When Al3InPd4La2 (space group P-4m2, no. 115) is calculated with r2SCAN meta-GGA, the average partial charge on lanthanum by Bader partitioning is 1.58 e, the average partial charge on palladium by Bader partitioning is -1.82 e, the average partial charge on indium by Bader partitioning is 0.12 e and the average partial charge on aluminum by Bader partitioning is 1.33 e. We ran r2SCAN+rVV10 on TiAg2Te3 (space group P21/m, no. 11) and found that its average partial charge on silver by Bader partitioning is 0.04 e, its average partial charge on titanium by Bader partitioning is 1.48 e and its average partial charge on tellurium by Bader partitioning is -0.52 e. When PuUKBr6 (space group P-31c, no. 163) is calculated with r2SCAN+U, the average partial charge on potassium by Bader partitioning is 0.87 e, the average partial charge on uranium by Bader partitioning is 2.00 e, the average partial charge on plutonium by Bader partitioning is 1.55 e and the average partial charge on bromine by Bader partitioning is -0.74 e. We ran r2SCAN meta-GGA on CaRuGe3 (space group I4mm) and found that its average partial charge on calcium by Bader partitioning is 1.42 e, its average partial charge on ruthenium by Bader partitioning is -0.79 e and its average partial charge on germanium by Bader partitioning is -0.21 e. When UPbNa2Cl8 (space group P2/m, no. 10) is calculated with r2SCAN+U, the average partial charge on sodium by Bader partitioning is 0.89 e, the average partial charge on lead by Bader partitioning is 1.36 e, the average partial charge on uranium by Bader partitioning is 2.46 e and the average partial charge on chlorine by Bader partitioning is -0.70 e. When ZnNi7Fe16O32 (space group P1) is calculated with r2SCAN+U, the average partial charge on zinc by Bader partitioning is 1.34 e, the average partial charge on nickel by Bader partitioning is 1.32 e, the average partial charge on iron by Bader partitioning is 1.88 e and the average partial charge on oxygen by Bader partitioning is -1.27 e. When GaCu2Pt5 (space group Pbam, no. 55) is calculated with r2SCAN meta-GGA, the average partial charge on platinum by Bader partitioning is -0.37 e, the average partial charge on copper by Bader partitioning is 0.45 e and the average partial charge on gallium by Bader partitioning is 0.93 e. We ran r2SCAN meta-GGA on Zr4InC2Bi (space group P-6m2, no. 187) and found that its average partial charge on zirconium by Bader partitioning is 1.59 e, its average partial charge on indium by Bader partitioning is -0.96 e, its average partial charge on carbon by Bader partitioning is -2.24 e and its average partial charge on bismuth by Bader partitioning is -0.92 e.